DFT results

* amorphous InGaZnO4 generated with a cooling rate of 3 K/ps, O atom (neighbours Ga at 1.84 Å (which has 4 O), Ga at 1.85 Å (5 O), Zn at 2.04 Å (4 O)), pristine structure from quench run 4, 1 eV line broadening, absolute energy scale set by the measured peak of ZnO: LAK with a full core hole on r2SCAN geometries (remark: not checked against measurements; a learned potential made the glass) X-ray absorption cross-section σ at O K-edge peak 1 of 2 1.39 Mb, O K-edge absorption cross section at the 2nd of 2 peaks 1.18 Mb